double-layer RhNiTe₄ by r2SCAN+rVV10 → normal stiffness 93.5 GPa/nm, shear stiffness 21.2 GPa/nm, gap between the layers' outermost nuclei 2.639 Å
bilayer MnSb2Te4 by r2SCAN+rVV10 → normal stiffness 31.2 GPa/nm, shear stiffness 15.1 GPa/nm, gap between the layers' outermost nuclei 3.081 Å